Computed values

Crystal	Space group	System	Functional	Remark	Result	expt.
interstitial H near the interface of amorphous Al2O3 on amorphous SiO2	-	3.0 Å into the amorphous Al2O3 from interface 1, bonded to 1 O at charge +1, bonded to 2 Al at charge -1	HISS	one site in one model; includes a wider rearrangement of the stack; the H stays a proton, with its electrons on the stack's own atoms; its depth differs with its charge; the same calculation in HSE06 missed its lab check	effective correlation energy U (charge 0) -1.84 eV	-
TiN	Fm-3m	free-standing 1.26 nm diameter [111] nanowire, 96 atoms per repeat, as Ti48N48	r²SCAN	this method missed its lab check on elements' work functions; magnetic here, unlike the bulk, perhaps spuriously	work function 3.34 eV	-
amorphous In-Ga-Zn oxide (In:Ga:Zn = 3:1:1)	-	O atom (bonded to 4 In at 2.13 to 2.23 Å), defect-free, quenched sample 5	HSE06 on r2SCAN geometries	such values missed their lab check; a learned potential made the glass; the sign means little, as η is near 1	quadrupole coupling C_Q of ¹⁷O -1.63 MHz	-
clean β-Si3N4(10-10) slab	-	surface N atom (bonded to 2 Si, and to W of the adsorbate; level with the adsorbate-free surface's top heavy atom; one of 2 alike) beside reacted WF6 (split into F4W (on N) and 2 × F (on Si)), coverage 0.76 per nm²	r2SCAN ΔSCF on r2SCAN+rVV10 geometries	its lab check passed, but had no case like this; other products may be lower; less sure, as electrons probably drifted into a level that the hole pulls down	core-level N 1s binding energy (from the vacuum level of the adsorbate-free surface, calibrated to one measured line) 403.01 eV; core-level N 1s binding-energy shift (relative to the substrate's own line) -0.50 eV; final-state (screening) part of the N 1s shift (relative to the substrate's own line) -0.28 eV	-
gaseous SF4Cl	-	name: chlorotetrafluorosulfur	binary-encounter-Bethe (BEB) theory on G0W0 levels//ωB97X-D3(BJ)	not checked against measurements	electron energy at the peak of the ionization cross section 100 eV	-
amorphous Ga-Zn oxide (Ga:Zn = 1:1)	-	Zn atom (bonded to 5 O; 2.66 Å from the defect) at an O vacancy holding two H (charge 0; as two H on metals; the missing O was bonded to 2 Ga and 1 Zn; nearest metals Ga at 1.8 Å, Ga at 1.9 Å, Zn at 2.4 Å, Zn at 2.6 Å and Ga at 3.4 Å)	r²SCAN	not checked against measurements; a learned potential made the glass; includes a lasting rearrangement of the glass; with the core hole its sign may differ	initial-state Zn 1s binding-energy shift (relative to its element's mean in the defect-free film) 0.03 eV; initial-state Zn 1s binding-energy shift (relative to the same atom without the defect) 0.15 eV	-
oxygen vacancy near the a-SiO2/β-Ga2O3(010) interface	-	5.8 Å into the amorphous SiO2 from interface 1, at a site bonded to 2 Si	HSE06	one site in one model	net spin moment (charge state +2) 0.00 μB; shortest distance across the vacancy, Si-Si (charge state +2) 5.07 Å	-
wurtzite ZnO with La on 12.5% of the cation sites and compensating vacancies on 6.25% of the cation sites	-	stress-free, one quasi-random Zn39La6O48 cell, uniform polarization reversal through the layered hexagonal structure	PBEsol	not checked against measurements	switching barrier 142.8 meV per formula unit; energy of the reversed state relative to the start, with the dopants left in place 23.1 meV per formula unit; spontaneous polarization (half the charge switched along c) 83.3 μC/cm²	-
wurtzite AlN	P63mc	Mg on Al's site next to Mg on Al's site, charge 0, spin 1, about Cs symmetry, nucleus: Mg with 4 N at 1.97 to 2.29 Å, part of the defect, 2.02 Å from the atom with the most spin	HSE06	-	quadrupole coupling eQVzz/h of ²⁵Mg 23.0 MHz; field-gradient asymmetry η 0.44; net spin on the atom (in its Voronoi cell) 0.029 electrons; net s spin on the atom (in its PAW sphere) -0.005 electrons; net p spin on the atom (in its PAW sphere) 0.007 electrons; net d spin on the atom (in its PAW sphere) 0.006 electrons	-
substitutional N on the O site near the interface of SiO2 on the polar faces of Al0.25Ga0.75N	-	2.1 Å into the amorphous SiO2 from interface 2, the N face, (000-1), of Al0.25Ga0.75N against SiO2, at a site bonded to 1 Ga + 1 Si	HSE06	one site in one model; this method missed its lab check	transition level above valence band of amorphous SiO2 (+1/0) 2.50 eV; transition level below conduction band of amorphous SiO2 (+1/0) 4.97 eV; transition level above valence band of Al0.25Ga0.75N (0/-1) 2.20 eV; transition level below conduction band of Al0.25Ga0.75N (0/-1) 1.52 eV; transition level above valence band of amorphous SiO2 (0/-1) 3.05 eV; transition level below conduction band of amorphous SiO2 (0/-1) 4.42 eV	-
monoclinic ZrO2	P21/c, #14	Cl_{O}–O_{i}, charge -2, spin 1/2, on the O site with 3 Zr at a mean 2.09 Å, about C1 symmetry, nucleus: Zr with 7 O at 2.05 to 2.28 Å, 5.63 Å from the atom with the most spin	PBEsol on HSE06 geometries	-	net spin on the atom (in its Voronoi cell) 0.008 electrons	-
outdiffusion of sulfur at the NbSi2(10-12) surface with Si termination	-	1.0 S atoms/nm², from its most stable site up to 2.15 Å deep to that on the surface	RPBE on rescaled rev-vdW-DF2 geometries	not checked against measurements; a host atom moved far off its site; metastable, as a structure with a displaced host atom lies over 1 eV lower; a lower route may have been missed; the saddle leads to a state with a displaced host atom	overall barrier (without zero-point energy) 0.22 eV	-
amorphous GaZnO_x (Ga/Zn = 2/1)	-	Ga atom (neighbours O at 1.78, 1.80 and 1.80 Å; nearest metal Zn at 2.99 Å; 2.55 Å from the defect) at an O vacancy (charge +2; the missing O was bonded to 3 Ga and 1 Zn; nearest metals Ga at 2.4 Å, Ga at 2.4 Å, Ga at 2.5 Å, Zn at 2.7 Å and Zn at 3.0 Å)	r²SCAN	not checked against measurements; a learned potential made the glass; includes a lasting rearrangement of the glass; without the cell's charged background, about 0.2 eV higher per unit of positive charge; with the core hole its sign may differ	initial-state Ga 1s binding-energy shift (relative to its element's mean in the defect-free film) 1.21 eV; initial-state Ga 1s binding-energy shift (relative to the same atom without the defect) 1.16 eV	-
zincblende CdTe	-	Cl_{Te} defect	HSE06 + a hydrogenic model with r2SCAN's band mass	spin-orbit coupling matters here, and is left out; this method missed its lab check	transition level above valence band (+1/0) 1.56 eV; transition level below conduction band (+1/0) 0.01 eV	CdTe (F-43m): defect level below the conduction band = 0.014 eV (for Cl, donor on Te site)
fluorinated monoclinic HfO2(-111), with 18.3 F per nm²	-	surface Hf atom (bonded to 3 O and 4 F, and to O of the adsorbate; 2.1 Å below the adsorbate-free surface's top heavy atom) beside intact adsorbed CF3COOH, coverage 0.76 per nm²	PBEsol ΔSCF on r2SCAN+rVV10 geometries	its lab check passed, but had no case like this; the surface is metastable, as it has a lower form; its calibration, in a metal, may not carry over; a bond of the surface opens; less sure for a transition metal in a compound	core-level Hf 4f7/2 binding energy (from the vacuum level of the adsorbate-free surface, calibrated to one measured line) 24.32 eV	-
p(2×2)-O/Ir(111) (0.25 ML, fcc hollow)	-	Cl atom (bonded to Si, and to Ir of the surface) of intact adsorbed SiCl2, coverage 0.98 per nm²	r2SCAN+rVV10	a bond of the surface opens	bond length Cl-Si 2.19 Å; bond length Cl-Ir (to the surface) 2.46 Å; height above the adsorbate-free surface's top heavy atom 1.3 Å	-
the reaction HCOOH* → CHOH* + O* on Mo(321) precovered with 3.0 (CH3)3CN per nm²	-	1.67 nm² cell	r2SCAN+rVV10//rev-vdW-DF2	the same calculation in rev-vdW-DF2 missed its lab check on clean surfaces' barriers; the layer rearranges into a lower form than its reference; the layer has a lower arrangement that the search missed; counts from the reactant's rearranged layer; the search may have missed a lower arrangement of the layer	activation barrier from the adsorbed reactant 0.33 eV; reverse activation barrier from the separately adsorbed products 1.56 eV	-
amorphous InGaZnO4	-	reaction Ga-O + NH3 → Ga-NH2 + H-O of one molecule with one Ga-O bond, at one 1.84 Å bond picked as typical, with the attacked Ga bonded to 4 O, and the leaving O to 2 Ga and 1 Zn at angles of 118° and 122° to the bond, with the molecule beside it, before it reacts	r2SCAN+rVV10	a learned potential made the glass; other bonds change too	Bader charge of the attacked Ga 1.86 e; Bader charge of the leaving O -1.28 e; Bader charge of the molecule's N -1.31 e; Bader charge of the transferred H 0.44 e	-
CoSi2	Fm-3m, #225	vacancy-mediated gallium diffusion, on Si's site, paired with a vacancy of Si, rich limits set by the pure elements or spontaneous vacancies, ignoring other compounds	optB86b-vdW on r2SCAN geometries	the same calculation in r2SCAN missed its lab check; a structure wasn't relaxed in its final electronic state; a saddle isn't fully relaxed; an upper bound; diffusion in real samples may be far faster	activation energy of diffusion with equilibrium vacancies (Co-rich) 3.01 eV; activation energy of diffusion with equilibrium vacancies (Si-rich) 3.68 eV	-
reaction H2* → 2 H* on Si-terminated Mo3Si(110) precovered with 17.7 H per nm²	-	1.35 nm² cell	r2SCAN+rVV10//rev-vdW-DF2	not checked against measurements; an adsorbed state may be short-lived; the layer rearranges into a higher form than its reference, and a lower one may exist; the search may have missed a lower arrangement of the layer	reaction energy (each species adsorbed separately) 0.23 eV	-
amorphous InGaO_x (In/Ga = 1/1)	-	O atom (bonded to 2 In and 1 Ga; 3.08 Å from the defect) at interstitial H (charge -1; as a hydroxyl; nearest metals Ga at 2.3 Å, Ga at 2.5 Å, In at 2.5 Å, In at 3.2 Å and In at 3.2 Å)	LAK on r2SCAN geometries	such values missed their lab check; a learned potential made the glass; metals trap two of the electrons, and in HSE06 such forms are almost never as stable as charge +1; includes a lasting rearrangement of the glass	quadrupole coupling C_Q of ¹⁷O 5.31 MHz	-
(110) NiF2 surface	-	reaction Ni(PMe3)2* + 2 F* → Ni vacancy + NiF2(PMe3)2(g) at a top Ni atom (originally bonded to 5 F), 1.20 nm² cell	RPBE//r2SCAN+rVV10	not checked against measurements	desorption energy of the etch product 0.92 eV	-
clean (100) surface of germanium with p(2×2) ordering of buckled dimers	-	Si atom (bonded to 4 O) of intact adsorbed Si(OEt)4, coverage 0.78 per nm²	PBEsol ΔSCF on r2SCAN+rVV10 geometries	its lab check passed, but had no case like this	core-level Si 2p3/2 binding energy (from the vacuum level of the adsorbate-free surface, calibrated to one measured line) 107.59 eV	-
parallel bilayer of CdI2-type ZnBr2 on GaSe in AbbA AbC stacking	-	sites lettered from the bottom, anions in capitals, strained to a common lattice	optB86b-vdW	not checked against measurements	electrostatic potential step (vacuum above minus below) 32.5 mV	-